According to HSE06 on r2SCAN geometries, a Ga atom (neighbours O at 1.82, 1.84, 1.84 and 1.87 Å; nearest metal Ga at 3.08 Å; 4.58 Å from the defect) at an O vacancy holding one H (charge 0; as H on metal; the missing O was bonded to 1 In, 1 Ga and 1 Zn; nearest metals In at 1.5 Å, Ga at 1.8 Å, Zn at 2.2 Å, Zn at 3.4 Å and Zn at 3.5 Å) in InGaZnO4 (amorphous, low density, 5.24 g/cm³) (remark: a learned potential made the glass; this form is never the stable one in HSE06) has a net s spin on the atom (in its PAW sphere) of 0.004 electrons, a net p spin on the atom (in its PAW sphere) of 0.005 electrons and a net d spin on the atom (in its PAW sphere) of 0.001 electrons.